Computed values

ωB97X-D3(BJ) gives the reaction of GeCl₄ with PH₃ to form GeCl₃PH₂ and HCl in the gas phase a r_Ge–P (new bond in product 1) of 2.28 Å, a Ge–P Mayer bond order in the first product (new bond) of 1.02, a Ge Hirshfeld charge (first product) of 0.35 e, a distance between the newly bonded H and Cl atoms in the second product of 1.28 Å and a H-Cl Mayer BO (bond formed, product 2) of 0.99.